Computed values

compound	symmetry	system	method	conduction-band density-of-states mass from the HSE06 band structure [mₑ]
RbRhTe₂	R-3m, rhombohedral	carriers: electrons	PBEsol, with HSE06's band energies	0.89
2H-MoS₂	P6₃/mmc, hexagonal	carriers: electrons	PBEsol, with HSE06's band energies	3.03
KYTe₂	R-3m, rhombohedral	carriers: electrons	PBEsol, with HSE06's band energies	1.34